Q: What does r2SCAN+rVV10 give for a random alloy of Mg0.896Zn0.104Se (P63mc)?
A: The ΔHf is -1.38 eV per atom.

Task: estimate the r2SCAN+rVV10 result for GeSb3 (No. 166).
Answer: ΔHf 0.11 eV per atom

Task: estimate the r2SCAN result for a random solid solution of V1−xCrx (x = 0.5) (No. 229).
Answer: ΔHf 0.04 eV per atom

Q: What does r2SCAN+rVV10 give for AuSO4 (No. 2)?
A: The ΔHf is -0.88 eV per atom.